Ba1 Cu1 La1 Te3 (Pnma), (001) slab by the study of adsorption in HSE06 (starting from r²SCAN+rVV10's structures) -> oxygen adsorption energy calculated with the HSE06 hybrid functional 1.55 eV, sulfur adsorption energy calculated with the HSE06 hybrid functional 0.20 eV, E_ads(O) − E_ads(S) (HSE06) 1.35 eV
Cd2 In1 Li1 Se4 (Cm) by r²SCAN -> bulk modulus 41 GPa
PrCd3P3 (P63/mmc) by r²SCAN -> G 35 GPa, elastic modulus 90 GPa
Cu1 Li2 Mg2 (R-3m), (0001) slab by r²SCAN -> surface formation energy 0.73 J/m2
Bi6 Fe1 Nb3 O18 (P1), (100) slab by r²SCAN -> surface formation energy 0.86 J/m2
full-Heusler Ni2TiSn, (210) slab, no spin by r²SCAN -> E_vac − E_F 4.29 eV
Ca2 N2 Ni1 (I4/mmm) by r²SCAN -> theoretical density 3.63 g/cm^3, E_hull (compound itself excluded from the hull) -55 meV/atom, cohesion energy 4.53 eV atom⁻¹
Ag8Ga7RhO16 (R-3m) by HSE06 -> magnetic moment 0.00 μB per atom
B2 Co1 Cu2 O6 (P21/c) by r²SCAN+U -> largest atomic magnetic moment 2.63 μ_B, magnetisation μ_0M 0.00 T, E(lowest non-FM order) − E(FM) -9 meV per magnetic atom
Ge3 Mo4 V1 (I4/mcm), (110) slab by r²SCAN (remark: on (110), next to Mo) -> r2SCAN activation energy for dissociation of adsorbed NH3 1.13 eV, energy of dissociatively adsorbed NH3 with adjacent fragments, using the r²SCAN functional -1.15 eV, r2SCAN transition-state energy for NH3 dissociation -0.29 eV
MnNi4Zn3 (R-3m), (01-18) surface by PET-MAD -> adsorption energy of intact H2S from a machine-learned potential, with geometries optimized by the same potential -1.11 eV
O3 Rb2 V1 (Cmce) by HSE06 -> calculated energy gap 2.76 eV
Ge1 Th2 (I4/mcm), (332) slab by r²SCAN -> E_vac − E_F 3.39 eV
Mo31 S64 Sn1 (P-6m2) by r²SCAN+rVV10 -> formation enthalpy -0.94 eV atom⁻¹
Hf2ZrAlN (Cmcm), (011) surface by r²SCAN -> E_vac − E_F 3.72 eV
C1 F1 La1 N2 (Cmcm) by r²SCAN -> formation enthalpy -1.90 eV atom⁻¹
In3 O7 W1 (Cmcm) by r²SCAN -> V/N 12.7 Å3/atom
Mg15 P32 Sn16 Zn1 (I-4) by r²SCANh -> formation enthalpy -0.41 eV atom⁻¹
Cu2 In2 S5 Zn1 (Cm), nickel at the indium position (Ni(In)) by r²SCAN, against HSE06's band edges -> acceptor ionization energy ΔE_A from the valence band edge 0.45 eV, min(E_T − E_V, E_C − E_T) for the deepest defect level 0.45 eV, defect emission peak energy 0.40 eV, classical capture barrier 0.13 eV
La8 O26 Pb1 Si6 Sr1 (P3), gap: HSE06, wavelength: 589, thickness: 500 by r²SCAN with independent particles and HSE06's gap, at long wavelengths -> zero-frequency IPA refractive index n(0) 1.86, zero-frequency birefringence at the independent-particle level 0.010
LaPd2In2 (P21/m) by MS2 -> V/N 21.1 Å3/atom
Nb6Pd7 (R-3m), (0001) surface by r²SCAN -> surface formation energy 1.65 J/m2
Sc5TiN6 (C2/m), interstitial F by r²SCAN -> single-atom fluorine binding energy in the host 0.55 eV, V(host + one F atom) − V(host) 13.2 Å³, change in total magnetic moment of the cell on adding one F atom 0.00 μ_B
Ga3 La2 Pd4 (Cmce), (011) slab by r²SCAN -> E_vac − E_F 3.50 eV